Calculated properties

formula & space group & theory & remark & result \\
\hline
tetragonal IrRhMn₂ & P4/mmm & GGA-PBE & - & formation enthalpy -0.3 eV per atom \\
K3YF6 & P21/c & HSE & - & calculated energy band gap 8.8 eV \\
hexagonal CrLa₃As₅ & P6₃/mcm & r²SCAN+rVV10 & - & maximum on-site magnetic moment 2.72 μ_B; net magnetization 0.00 T; magnitude of the spin polarization at the Fermi level 0.0 % \\
V5Si2O13 & P1 & r²SCAN+U & - & mean atomic volume 11 Å³ per atom \\
monoclinic Mn₂CuF₆ & P2 & r²SCAN+U & - & calculated energy band gap 1.1 eV \\
orthorhombic Be₃Mg₂F₁₀ & Pmm2 & GGA-PBE & - & crystal density 1.22 g/cc; energy relative to competing phases 58 meV/atom; cohesion energy 5.02 eV per atom \\
rhombohedral TiCdI₆ & R3 & r²SCAN+D4 & - & magnetization M 0.0 μB/atom \\
LiMn2Fe4S8 & P-42m & r²SCAN & - & crystal density 3.23 g/cc; cohesion energy 4.12 eV per atom; Fermi-level density of states 0.367 per eV per atom \\
InTaS3I & P21 & r²SCAN+rVV10 & the magnetic order is undecided & maximum on-site magnetic moment 0.31 μ_B; net magnetization 0.05 T; magnitude of the spin polarization at the Fermi level 55 % \\
KTl3CrF5 & R32 & r²SCAN+U & - & maximum on-site magnetic moment 3.12 μ_B; net magnetization 0.00 T; energy of the lowest non-ferromagnetic order relative to the ferromagnetic state -158 meV per magnetic atom \\
orthorhombic Co₃CeP₂ & Pmm2 & r²SCAN & the magnetic order is undecided & maximum on-site magnetic moment 1.97 μ_B; net magnetization 0.22 T; magnitude of the spin polarization at the Fermi level 3 % \\
monoclinic AuSBr & P2₁/c & r²SCAN+D4 & - & exfoliation energy (E_exf) 12.9 meV/Å²; EA of the isolated monolayer 6.21 eV \\